amorphous In-Zn oxide (In:Zn = 5:1), O vacancy (charge +1)
functional: DFT-r2SCAN
remark: not checked against measurements; a learned potential made the glass; such forms are almost never the stable ones; most sites may ionize in a larger cell
standard deviation of the whole ESR pattern from In, Ga and H hyperfine splittings (mean over 10 sites): 295.1 mT
standard deviation of the whole ESR pattern from In, Ga and H hyperfine splittings (lowest of 10 sites): 177.6 mT
standard deviation of the whole ESR pattern from In, Ga and H hyperfine splittings (highest of 10 sites): 414.5 mT
scatter (1σ) of the standard deviation of the whole ESR pattern from In, Ga and H hyperfine splittings (over 10 sites): 85.4 mT

InGaZnO4 (amorphous, low density, 5.53 g/cm³), O vacancy holding one H (charge 0; as H on metal; the missing O was bonded to 3 In and 1 Ga; nearest metals In at 1.9 Å, Zn at 2.1 Å, In at 2.3 Å, Ga at 3.0 Å and Ga at 3.5 Å)
functional: DFT-r2SCAN
remark: not checked against measurements; a learned potential made the glass; this form is never the stable one in HSE06
standard deviation of the whole ESR pattern from In, Ga and H hyperfine splittings: 396.4 mT
standard deviation of the whole ESR pattern from In, Ga and H hyperfine splittings (without the nucleus that adds most): 63.0 mT
participation ratio of the spin (as a share of a cell of about 170 atoms): 0.051